First-principles data

Q: What does LDA give for C54 TiGe<sub>2</sub> [Fddd, orthorhombic] (+1% biaxial strain in the (001) plane, other dimensions held)?
A: The density of states within about 0.2 eV of the Fermi energy is 0.345 states/eV per atom, the strain energy E<sub>s</sub> is 2.480 meV per atom and the mean in-plane stress (negative in compression) is 2.634 GPa.

Q: What does PBEsol give for rhombohedral WYN<sub>3</sub> [R3c, rhombohedral]?
A: The ε(0) is 74.7.

Q: What does r2SCAN+rVV10 give for monoclinic PtSnZrS<sub>4</sub>Se<sub>2</sub> [Cm, monoclinic] (remark: doubtful)?
A: The reciprocal of the direction-averaged inverse hole effective mass is 0.468 mₑ.

Task: estimate the HISS result for rhombohedral Sc<sub>4</sub>S [R-3m, rhombohedral] (at 0.5 GPa).
Answer: V/N 22.8 Å3/atom

Task: estimate the r2SCAN+rVV10 result for orthorhombic IrRuSc<sub>2</sub> [Cmmm, orthorhombic].
Answer: density of states within about 0.4 eV of the Fermi energy 0.463 states/eV per atom

Task: estimate the PET-OMat-S (machine-learned potential) result for orthorhombic Pd<sub>2</sub>B [Pnnm, orthorhombic] (+2% uniaxial strain along [001]).
Answer: strain energy E<sub>s</sub> 2.530 meV per atom and σ (uniaxial, tension positive) 3.057 GPa

Task: estimate the SG4 result for trigonal AuAlBa<sub>2</sub> [P3m1, trigonal].
Answer: calculated band gap 0.00 eV

Q: What does PBEsol give for Ti2NbV2Fe [C2/m] (-1.5% biaxial strain in the (100) plane) (remark: without LO-TO splitting)?
A: The highest Γ-point phonon frequency is 397 1/cm.